First-principles data

[MACE-MPA-0 (machine-learned potential)] ZnSiN2 in R3m: E_f = -0.54 eV/atom
[MS2] ordered Ge0.75Si0.25 in #186 (remark: doubtful: it includes the strain energy of another functional's geometry): E_f = 0.03 eV/atom
[DFT-PBEsol] Ca2Pd3Ge in #166 (remark: doubtful: it includes the strain energy of another functional's geometry): E_f = -0.82 eV/atom
[SevenNet-0 (machine-learned potential)] rhenium ditelluride in #160 (remark: doubtful: it includes the strain energy of another functional's geometry): E_f = 0.04 eV/atom
[DFT-r2SCAN] ordered Sn0.25Si0.75O2 in #10 (remark: doubtful: it includes the strain energy of another functional's geometry): E_f = -2.55 eV/atom
[SevenNet-0 (machine-learned potential)] ZrMoN2 in #25: E_f = -0.91 eV/atom
[DFT-PBEsol] WVO4 in Pc: E_f = -2.26 eV/atom
[r2SCAN+D3(BJ)-ATM] Au2InGaO4 in #12: E_f = -1.24 eV/atom
[PBE+D3(BJ)] Ba2OCl2 in #65 (remark: doubtful: it includes the strain energy of another functional's geometry): E_f = -2.60 eV/atom
[DFT-PBE] Ta2S5 in #139: E_f = -0.51 eV/atom
[optB86b-vdW] Ru3PtVSi5 in P4mm (remark: doubtful: it includes the strain energy of another functional's geometry): E_f = -0.43 eV/atom
[DFT-PBEsol] Pt2Co2SiGe3 in #6: E_f = -0.51 eV/atom
[DFT-r2SCAN] ordered Hf0.5Zr0.5O2 in #7: E_f = -3.85 eV/atom
[SevenNet-l3i5 (machine-learned potential)] Hf2Zr3S10 in C2/m: E_f = -1.33 eV/atom
[DFT (LDA)] Au2PbP2 in #63 (remark: doubtful: it includes the strain energy of another functional's geometry): E_f = -0.14 eV/atom
[PET-OMAD-S (machine-learned potential)] Sn6SSe2Te3 in #5: E_f = -0.35 eV/atom
[DFT-PBEsol] BaLiTeF in P4/nmm: E_f = -2.35 eV/atom
[DFT-PBE] PbGe2SiSe5 in #8: E_f = -0.20 eV/atom
[DFT-r2SCAN] LaIn3B4O12 in #155 (remark: doubtful: it includes the strain energy of another functional's geometry): E_f = -2.56 eV/atom
[r2SCAN+D4] InGaSe3 in C2/m (remark: doubtful: it includes the strain energy of another functional's geometry): E_f = -0.54 eV/atom
[MACE-MPA-0 (machine-learned potential)] VRhCd2 in #225: E_f = 0.12 eV/atom
[PET-OMat-S (machine-learned potential)] Ni6GeSi5 in #25 (remark: doubtful: it relaxed to a cell whose proportions differ from the given one's by over 8%): E_f = -0.40 eV/atom
[SevenNet-0 (machine-learned potential)] LiGaSn2O6 in #146: E_f = -1.75 eV/atom
[DFT-PBEsol] HfZr2TiN4 in Cmme: E_f = -1.90 eV/atom